LaAgTe2 (P21/c) | r2SCAN + SOC | valence-band spin splitting Δv 0.00 meV | valence-band spin-splitting constant 0.00 eV Å | conduction-band spin splitting 0.00 meV | linear spin-splitting coefficient of the conduction band 0.00 eV Å
Rb3SbSe3 (P213) | r2SCAN+rVV10 | VB1–VB2 splitting 0.00 eV
HfNiIrGa (I-4m2) | r²SCAN | Hf 5d partial density of states at the Fermi level per eV per Hf atom 0.28 | Ni 3d partial density of states at the Fermi level per eV per Ni atom 0.51 | Ir 5d partial density of states at the Fermi level per eV per Ir atom 0.23 | Ga 4s partial density of states at the Fermi level per eV per Ga atom 0.010 | Ga 4p partial density of states at the Fermi level per eV per Ga atom 0.16
Nb2Be17 (R-3m) | r²SCAN | N(EF) 0.20 per eV per atom
ScFeZn11 (C2/m) | r²SCAN | mean atoms-in-molecules (AIM) charge on Sc 1.54 e | mean atoms-in-molecules (AIM) charge on Fe -0.03 e | mean atoms-in-molecules (AIM) charge on Zn -0.14 e
Pt15CuZn4 (P4/mmm) | r²SCAN | bare intraband plasma frequency ħω_p 5.70 eV | lowest unscreened intraband plasma energy over electric-field directions 5.56 eV | plasmonic figure of merit −ε′/ε″ at 633 nm 0.52 | solar absorptivity of the opaque material 29 % | light transmittance τv of a 10 nm layer 19 % | bandwidth of hyperbolic dispersion 0.00 eV
Sc2InAl2 (P4/mbm) | r²SCAN | bare intraband plasma frequency ħω_p 2.94 eV | lowest unscreened intraband plasma energy over electric-field directions 2.53 eV | energy of the lowest-lying plasmon 14.03 eV | solar absorptivity of the opaque material 42 % | light transmittance τv of a 10 nm layer 22 % | bandwidth of hyperbolic dispersion 0.00 eV
Ba3BP3O12 (Ibca) | r²SCAN | calculated band gap Eg 5.80 eV